At the r2SCAN+rVV10 level, C18H18N2O6 (P-1) shows a nearest neighbours (H–O) of 1.07 Å, a nearest neighbours (C–H) of 1.08 Å, a nearest neighbours (C–O) of 1.22 Å, a nearest neighbours (C–C) of 1.33 Å and a nearest neighbours (C–N) of 1.33 Å.
At the r2SCAN+U level, Sr2VMoO6 (I4/mmm) shows a mean Bader basin volume (Sr) of 15.8 Å³, a mean Bader basin volume (V) of 7.3 Å³, a mean Bader basin volume (Mo) of 9.1 Å³ and a mean Bader basin volume (O) of 12.4 Å³.